With DFT-r2SCAN, we obtain for Ag16Ca6N (space group Im-3m) (r2SCAN-relaxed structure) a ρλ at constant λ of 25.7 ×10⁻¹⁶ Ω m².
Calculations on an N vacancy near the interface of Si3N4 on Si(001) (2.4 Å into the amorphous Si3N4 from interface 1, at a site bonded to 3 Si) with DFT-HSE06 (remark: one site in one model; includes a wider rearrangement of the stack; not converged with the cell's size; this method missed its lab check; includes rebonding) yield an offset ΔQ of the potential energy minima in the configuration coordinate diagram, +1/-1 of 23.7 amu^½ Å.
With LDA on r2SCAN geometries, we obtain for slip by 1/6[11-2] on (111) in Au (space group Fm-3m) (beside an intrinsic fault, as in twinning) (remark: not checked against measurements) an unstable stacking-fault energy with the perfect crystal as zero, atoms relaxed only normal to the slip plane of 107 mJ/m² and a GSFE at full slip relative to the perfect crystal, out-of-plane relaxation only of 33.6 mJ/m².
With PBEsol on HSE06 geometries, we obtain for H at an interstitial site (H_i) in zinc-blende AsGa (space group F-43m) (charge 0, spin 1/2, about C3v symmetry, nucleus: As with 4 Ga at 2.43 to 2.46 Å, 3.63 Å from the atom with the most spin, mean of 3 alike) (remark: this charge is never the stable one; the isotropic part lacks core polarization; in a test radical the isotropic part was over 25% off the all-electron value) an A_iso(⁷⁵As) of 57.2 MHz and a ⁷⁵As dipolar hyperfine coupling A_dip (A∥ = A_iso + 2A_dip) of -0.66 MHz.
With LAK on r2SCAN geometries, we obtain for an O atom (bonded to 1 Ga and 2 Zn; 3.24 Å from the defect) at interstitial H (charge -1; as H on metal; nearest metals Zn at 1.6 Å, Zn at 1.8 Å, Zn at 2.8 Å, Zn at 3.2 Å and Ga at 3.3 Å) in amorphous Ga-Zn oxide (Ga:Zn = 1:2) (remark: such values missed their lab check; a learned potential made the glass; usually not the lowest form at this charge; includes a lasting rearrangement of the glass) a ¹⁷O QCC (C_Q) of 3.93 MHz.
Calculations on Cl on O's site in amorphous In-Ga-Zn oxide (In:Ga:Zn = 10:1:1) (at an O site originally bonded to Ga at 1.86 Å, Ga at 1.87 Å, Zn at 1.97 Å, Fermi level at the conduction band minimum, against ½Cl2 and ½O2) with HISS (remark: a learned potential made the glass; not checked against measurements; one site in one model; includes a lasting rearrangement of the glass) yield an energy of formation for charge state +1 of 1.15 eV.
Calculations on the gas-phase dissociative electron attachment e⁻ + ZnEt(SMe) → Zn(SMe) + C2H5⁻ with B2GP-PLYP-D3(BJ)//ωB97X-D3(BJ) (remark: not checked against measurements) yield a minimum energy thermochemically required for the reaction at 0 K of 3.11 eV.
With r2SCAN+rVV10, we obtain for antipolar orthorhombic (Pbca) Hf0.5Zr0.5O2 with Cd on 6.25% of the cation sites and compensating vacancies on 3.12% of the O sites (stress-free, one quasi-random Hf15Zr15Cd2O62 cell) an effective coordination number of oxygen of 3.4 and an average bond length of O of 2.137 Å.